Simulation summary

According to PBEsol, YZrN2 [R-3m] has a crystal density of 6.70 g/cm3, an energy above the lowest-energy combination of other phases of 24 meV/atom and a density of states at the Fermi level of 0.20 per eV per atom. At the r2SCAN level, AgTi3S6 [P-31m] shows a crystal density of 3.76 g/cm3, an energy above the lowest-energy combination of other phases of 2 meV/atom, a crystal binding energy relative to isolated atoms of 4.82 eV/atom and a density of states at the Fermi level of 0.44 per eV per atom. At the r2SCAN level, MgCrTi2N4 [I-4m2] shows a crystal density of 5.07 g/cm3, an energy above the lowest-energy combination of other phases of 27 meV/atom, a crystal binding energy relative to isolated atoms of 5.68 eV/atom and a density of states at the Fermi level of 0.20 per eV per atom. At the r2SCAN level, K2Li2Zn3S5 [I-4] shows a crystal density of 2.84 g/cm3, an energy above the lowest-energy combination of other phases of 33 meV/atom and a crystal binding energy relative to isolated atoms of 3.23 eV/atom. According to r2SCAN, NaCo8Al6Bi2 [P4/mmm] has a crystal density of 7.19 g/cm3, a crystal binding energy relative to isolated atoms of 4.10 eV/atom and a density of states at the Fermi level of 0.285 per eV per atom. According to HSE06, Ga8BiAs7 [F-43m] has a crystal density of 5.59 g/cm3 and an energy above the lowest-energy combination of other phases of 34 meV/atom. At the r2SCAN level, Th3SbN3 [P42/mnm] shows a crystal density of 9.37 g/cm3, an energy above the lowest-energy combination of other phases of 25 meV/atom and a crystal binding energy relative to isolated atoms of 6.75 eV/atom. According to r2SCAN, CaYAlO4 [Pnma] has a crystal density of 3.82 g/cm3, an energy above the lowest-energy combination of other phases of 0 meV/atom and a crystal binding energy relative to isolated atoms of 6.54 eV/atom. According to r2SCAN, Co8Ge [Pmmn] has a crystal density of 8.99 g/cm3, an energy above the lowest-energy combination of other phases of 53 meV/atom, a crystal binding energy relative to isolated atoms of 4.60 eV/atom and a density of states at the Fermi level of 0.72 per eV per atom. At the r2SCAN level, LiSrLaMg3N4 [C2/m] shows a crystal density of 4.30 g/cm3, an energy above the lowest-energy combination of other phases of 53 meV/atom and a crystal binding energy relative to isolated atoms of 4.08 eV/atom. According to r2SCAN+rVV10, RbAuCl4 [C2/c] has a crystal density of 4.17 g/cm3, an energy above the lowest-energy combination of other phases of -94 meV/atom and a crystal binding energy relative to isolated atoms of 2.80 eV/atom. Experiment gives it a density of 4.02 g/cm³ (pycnometry). At the r2SCAN level, ReIr3 [P63/mmc] shows a crystal density of 22.22 g/cm3, an energy above the lowest-energy combination of other phases of 53 meV/atom, a crystal binding energy relative to isolated atoms of 7.37 eV/atom and a density of states at the Fermi level of 0.85 per eV per atom. At the r2SCAN level, Pt2ZnO [Cmcm] (ISPIN = 1) shows a crystal density of 14.89 g/cm3, a crystal binding energy relative to isolated atoms of 4.46 eV/atom and a density of states at the Fermi level of 0.522 per eV per atom. At the r2SCAN+rVV10 level, cubic perovskite CsCdBr3 shows a crystal density of 4.86 g/cm3, an energy above the lowest-energy combination of other phases of 18 meV/atom and a crystal binding energy relative to isolated atoms of 2.79 eV/atom. Measurements on CsCdBr3 (hexagonal, P63/mmc) find a density of 4.77 g/cm³. According to r2SCAN, Mn3N [Pmma] has a crystal density of 6.09 g/cm3, an energy above the lowest-energy combination of other phases of 24 meV/atom, a crystal binding energy relative to isolated atoms of 3.97 eV/atom and a density of states at the Fermi level of 0.44 per eV per atom. At the r2SCAN+rVV10 level, CdZnS2 [Pmc2_1] shows a crystal density of 4.56 g/cm3, an energy above the lowest-energy combination of other phases of 12 meV/atom and a crystal binding energy relative to isolated atoms of 3.15 eV/atom.